First-principles data

Compound  Case  Theory  Remark  ⁹¹Zr anisotropic hyperfine coupling constant b (A∥ = a + 2b) [MHz]
monoclinic ZrO<sub>2</sub>  C<sub>O</sub>–Sc<sub>Zr</sub> complex, charge +1, spin 1, on the O site with 3 Zr at a mean 2.09 Å, about C1 symmetry, nucleus: Zr with 6 O at 2.04 to 2.33 Å and 1 C at 2.46 Å, 2.46 Å from the atom with the most spin  r2SCAN on HSE06 geometries  the isotropic part lacks core polarization; in a test radical the isotropic part was over 25% off the all-electron value  -5.05